SrYZn2Ga2 (space group P-3m1), neutral Ga-on-Y antisite, 24-atom cell, from the pure elements by DFT (PBEsol) → formation energy E_f 2.39 eV
CoCl3, neutral Co vacancy in a sheet, 32-atom cell, Cl-rich by SevenNet-0 (machine-learned potential) → formation energy E_f 0.90 eV